First-principles data

r2SCAN+rVV10 predicts that rock salt Al0.75Sc0.25N with Mg on 8.33% of the cation sites and Ti on 8.33% of the cation sites (stress-free, one quasi-random Al28Sc12Ti4Mg4N48 cell) has a mean Bader charge of Al of 2.53 e, a mean Bader charge of Sc of 1.89 e, a mean Bader charge of Mg of 1.71 e, a mean Bader charge of Ti of 2.09 e and a mean Bader charge of N of -2.26 e.
DFT-PBEsol predicts that gallium-doped ZrO2, antipolar orthorhombic phase (Pbca), 6.25% of cation sites doped, 1.56% of oxygen sites vacant as compensation (Zr30Ga2O63 SQS supercell, one configuration, matched to the polar phase's (111) plane at -3% biaxial strain, own lowest-energy orientation) (remark: not checked against measurements) has a shortest edge of the pseudocubic cell of 4.959 Å, a middle edge of the pseudocubic cell of 5.032 Å and a longest edge of the pseudocubic cell of 5.184 Å.
PBEsol (partly with r2SCAN force constants) + T-matrix and Boltzmann transport gives Ga-site W in wurtzite GaN (charge state +1, 2 unpaired electrons, free-carrier scattering neglected, defect concentration 1 × 10²⁰ cm⁻³) (remark: the same calculation in r2SCAN missed its lab check on dopants that give free carriers; the defect's scattering is probably a little low; leaves out scattering by the defect's spin or reorientation; from a small supercell, whose images affect the defect strongly) a lattice thermal conductivity at 300 K (perpendicular to c) of 89.5 W/(m K) and a lattice thermal conductivity at 300 K (along c) of 83.4 W/(m K).
r2SCAN+rVV10 gives lanthanum-doped Hf0.5Zr0.5O2, antipolar orthorhombic phase (Pbca), 12.5% of cation sites doped, 3.12% of oxygen sites vacant as compensation (Hf14Zr14La4O62 SQS supercell, one configuration, matched to the polar phase's (001) plane at 0% biaxial strain, own lowest-energy orientation) a mean Bader charge of La of 2.15 e, a mean Bader charge of Hf of 2.72 e, a mean Bader charge of Zr of 2.67 e and a mean Bader charge of O of -1.36 e.